Computed values

Calculations on CdSnF<sub>6</sub> (R-3) (+4.5% biaxial strain in the (0001) plane) with PBE yield a lowest ω<sub>opt</sub>(Γ) (< 0 if imaginary) of 50.69 cm-1, an average high-frequency dielectric constant of 2.183, a long-wavelength index of refraction (isotropic average) of 1.478 and a birefringence (n<sub>e</sub> − n<sub>o</sub>) of -0.003.
With PBEsol, we obtain for ordered Sn<sub>0.25</sub>Ge<sub>0.5</sub>Si<sub>0.25</sub>O<sub>2</sub> (Immm) an a of 5.850 Å, a b lattice parameter of 6.257 Å, a lattice constant c of 6.387 Å, a theoretical density of 5.967 g/cm³ and an average nearest-neighbor distance ⟨d<sub>NN</sub>⟩ of 1.851 Å.
With PBE+D3(BJ), we obtain for ZrPtSe4 (P2/c) (+1% biaxial strain in the (100) plane) (remark: without LO-TO splitting) an ω<sub>max</sub>(Γ) of 254 cm-1.
Calculations on TaO<sub>2</sub>F (P4/mmm) (-3.6% uniaxial strain along [001], other dimensions held) with PBE yield an E<sub>strained</sub> − E<sub>unstrained</sub> of 24.33 meV atom⁻¹ and a longitudinal stress in uniaxial tension (+) or compression (−) of -14.40 GPa.